DFT results

## ZrNb3C2N2 (space group P3m1)
HSE12+SOC results
density of states within about 0.2 eV of the Fermi level: 0.415 states/eV per atom

## Hg7Cu (space group Fmmm), on the lattice of Ag7Cu
SCAN+rVV10 results
remark: doubtful
density of states within about 0.2 eV of the Fermi level: 0.336 states/eV per atom

## TaZr<sub>3</sub>N<sub>4</sub> (space group Pmm2)
TM results
density of states within about 0.2 eV of the Fermi level: 0.352 states/eV per atom

## Al<sub>3</sub>Ru<sub>2</sub>Rh (space group P4/mmm)
M06-SX results
density of states within about 0.2 eV of the Fermi level: 0.241 states/eV per atom

## HgNa<sub>3</sub>F<sub>6</sub> (space group R3)
vdW-DF-cx results
remark: doubtful: the average over energy may be far from the value at the Fermi level itself, and can even change the other way
density of states within about 0.2 eV of the Fermi level: 1.021 states/eV per atom

## AgPtZr (space group I4mm)
DFT (LDA) results
density of states within about 0.2 eV of the Fermi level: 0.409 states/eV per atom
mean Fermi velocity: 5.035 10⁵ m/s

## Ti<sub>3</sub>S<sub>3</sub>Se<sub>2</sub>Te (space group R3)
SOGGA11 results
density of states within about 0.2 eV of the Fermi level: 0.323 states/eV per atom

## RuWV<sub>4</sub> (space group Cmmm)
DFT-PBEsol results
density of states within about 0.2 eV of the Fermi level: 0.500 states/eV per atom
shear modulus (Hill average): 114.8 GPa
Young's modulus (Hill average): 298.4 GPa
Poisson's ratio (Hill average): 0.300
longitudinal speed of sound in a polycrystal: 6.291 km/s
transverse speed of sound in a polycrystal: 3.365 km/s

## Ta2WTi2C5 (space group P3m1), on the lattice of Ta2WMo2C5
WC results
density of states within about 0.2 eV of the Fermi level: 0.599 states/eV per atom

## ScSbTe (space group P4/nmm)
WC results
density of states within about 0.2 eV of the Fermi level: 0.515 states/eV per atom

## GaBaSi (space group Pmmm)
HSE12+SOC results
density of states within about 0.2 eV of the Fermi level: 0.323 states/eV per atom

## Cu<sub>2</sub>InPd<sub>3</sub> (space group P-3m1)
optB88-vdW results
density of states within about 0.2 eV of the Fermi level: 0.536 states/eV per atom

## Zn<sub>5</sub>Au (space group P-62m), -1.5% equibiaxial strain in (0001), other strain components zero
DFT-HSE06 results
density of states within about 0.2 eV of the Fermi level: 0.146 states/eV per atom
energy relative to the unstrained cell: 4.525 meV/atom
mean in-plane stress, positive in tension: -3.330 GPa

## Ti3Nb (space group Amm2)
WC results
density of states within about 0.2 eV of the Fermi level: 1.712 states/eV per atom
mean Fermi velocity: 2.485 10⁵ m/s

## TaWInC (space group P-6m2)
r2SCAN+SOC results
density of states within about 0.2 eV of the Fermi level: 0.426 states/eV per atom

## Ga<sub>4</sub>NP<sub>2</sub>Sb (space group P3m1), +2% uniaxial deformation along [1-100], cell otherwise fixed
DFT-r2SCAN results
density of states within about 0.2 eV of the Fermi level: 0.088 states/eV per atom
energy relative to the unstrained cell: 2.588 meV/atom
uniaxial stress, positive in tension: 2.035 GPa

## Cr<sub>2</sub>LuSi<sub>2</sub> (space group I4/mmm)
DFT-PBEsol results
density of states within about 0.2 eV of the Fermi level: 0.443 states/eV per atom
largest spin moment on one atom: 1.608 μB

## Pb₂MgCrO₆ (space group I4/m, #87)
OFR2 results
density of states within about 0.2 eV of the Fermi level: 0.138 states/eV per atom

## CaAuAs (space group P-6m2), +3% uniaxial strain along [1-100]
r2SCAN+D3(BJ)-ATM+SOC results
density of states within about 0.2 eV of the Fermi level: 0.235 states/eV per atom
mean Fermi velocity: 4.375 10⁵ m/s
energy relative to the unstrained cell: 5.797 meV/atom
uniaxial stress, positive in tension: 2.728 GPa

## ordered Si<sub>0.5</sub>Ge<sub>0.5</sub> (space group R3), at a pressure of 5 GPa
DFT (LDA) results
density of states within about 0.2 eV of the Fermi level: 0.161 states/eV per atom

## AlCo<sub>2</sub>Si<sub>2</sub> (space group P-3m1), (10-10)-plane biaxial strain: +1.5%
DFT-r2SCAN results
density of states within about 0.2 eV of the Fermi level: 0.286 states/eV per atom
energy relative to the unstrained cell: 7.228 meV/atom
mean in-plane stress, positive in tension: 6.227 GPa

## TaHfSi (space group Fmmm)
DFT-r2SCAN results
density of states within about 0.2 eV of the Fermi level: 0.520 states/eV per atom
Drude plasma energy (mean over directions): 4.027 eV
resistivity times mean free path, ρλ (mean over directions): 14.89 10⁻¹⁶ Ω m²

## ordered Sn<sub>0.125</sub>Si<sub>0.875</sub> (space group P3m1)
r2SCAN+SOC results
density of states within about 0.2 eV of the Fermi level: 0.069 states/eV per atom

## LaZn2AlGe (space group Imm2)
DFT-r2SCAN results
density of states within about 0.2 eV of the Fermi level: 0.318 states/eV per atom
Drude plasma energy (mean over directions): 2.864 eV
resistivity times mean free path, ρλ (mean over directions): 33.39 10⁻¹⁶ Ω m²